Computed values

Within r2SCAN+U+rVV10, GdMn₂Na₃O₆ (No. 12) is found to have a volume of 11.8 Å³ per atom. Within HSE, CaEu₂H₆ (No. 189) is found to have a calculated band gap of 1.92 eV. Within GGA-PBE, Cu₂MoSe₄ (No. 121) is found to have a volume of 26.6 Å³ per atom. AlFe₃H₄O₈ (No. 6) was studied in r2SCAN+U, where its largest atomic moment equals 3.99 μB, its magnetisation equals 0.00 T and its lead of parallel spins over the best other order equals -114 meV per magnetic atom. RhAs (Pnma) was studied in GGA-PBE, where its shear modulus equals 61 GPa and its Young's modulus equals 163 GPa. Within r²SCAN, KO₂Sc (No. 122) is found to have a calculated band gap of 4.38 eV. Within r²SCAN, Al₃Ga₃N₂O₆ (No. 166) is found to have a shear modulus of 126 GPa and a Young's modulus of 317 GPa. Cs₂NbSe₆Ti (No. 8) was studied in r2SCAN+rVV10, where its density equals 4.93 g/cm³, its energy above competing phases equals 38 meV/atom, its cohesive energy equals 4.15 eV/atom and its states at Fermi level equals 0.47 per eV per atom. CsInTe₂ (No. 140) was studied in HSE, where its net moment equals 0.00 μB per atom. Within r²SCAN, F₆Rb₂Th (No. 189) is found to have a density of 5.50 g/cm³, an energy above competing phases of -25 meV/atom and a cohesive energy of 5.29 eV/atom. MnGeF6 (R-3) was studied in GGA-PBEsol, where its volume equals 13.2 Å³ per atom. Cl2O·H2O (Imm2) was studied in r2SCAN+D4, where its density equals 1.50 g/cm³ and its energy above competing phases equals 168 meV/atom. BiAuTe2 (Pnma) was studied in r2SCAN+rVV10, where its net moment equals 0.00 μB per atom. Cs₂F₆GaNa (No. 225) was studied in PBEsol, at 300 K with vibrations, where its volume at 300 K with vibrations by PBEsol equals 16.79 Å³ per atom. FNRe (No. 14) was studied in GGA-PBE, where its density equals 10.43 g/cm³, its energy above competing phases equals 77 meV/atom, its cohesive energy equals 5.55 eV/atom and its states at Fermi level equals 0.29 per eV per atom. CaAg3Fe4O12 (Im-3) was studied in r²SCAN, where its net moment equals 0.66 μB per atom. Ag₂BaSn₂ (No. 139) was studied in r²SCAN, where its energy of formation equals -0.43 eV per atom. CmF₄ (No. 74) was studied in r²SCAN, where its shear modulus equals 16 GPa and its Young's modulus equals 44 GPa. Cr₂LiTe₄ (No. 12) was studied in GGA-PBE, where its net moment equals 0.77 μB per atom. NiO₂Rb (No. 122) was studied in r²SCAN, where its density equals 4.59 g/cm³, its energy above competing phases equals 75 meV/atom and its cohesive energy equals 4.02 eV/atom. Within r²SCAN, Mn₂V (No. 139) is found to have a density of 6.36 g/cm³, an energy above competing phases of -12 meV/atom, a cohesive energy of 3.87 eV/atom and a states at Fermi level of 0.47 per eV per atom. F₇TlW (No. 143) was studied in r²SCAN, where its calculated band gap equals 3.92 eV. Br₃K₃Mg₄Se₄ (No. 26) was studied in r²SCAN, where its net moment equals 0.00 μB per atom. KCrO(SO4) (C2/c) was studied in r2SCAN+U, where its density equals 3.17 g/cm³ and its energy above competing phases equals 189 meV/atom.